compound	symmetry	theory	remark	E_mix (ref. YCuO2 and LaCuO2, both R-3m) [meV atom⁻¹]
monoclinic La2YCu3O6	C2/m	SOGGA	doubtful: it includes the strain energy of another functional's geometry	7.361